1. PtAg3 (C2/m), (010) facet, film 4.2 angstroms in thickness: DFT-PBEsol mean density of states in a window of roughly ±0.2 eV centred on EF 0.483 states/eV per atom
2. ScHfCu (I4mm): r2SCAN+SOC (remark: doubtful: it includes the strain energy of another functional's geometry) formation enthalpy -0.09 eV/atom
3. MoReS2Te2 (Imm2), (110) facet, film 10.0 angstroms in thickness: DFT-PBEsol surface energy γ 0.59 J/m2
4. Li2Sn2Se3 (P-1), lead replacing tin, 1 in every 10 substituted: DFT-HSE06 (remark: doubtful: the cells may differ in a second way, such as a distortion that only some of them made, so their differences needn't come from the stated change) calculated largest Eg near the Fermi energy 0.818 eV, calculated energy gap between occupied and unoccupied states 0.818 eV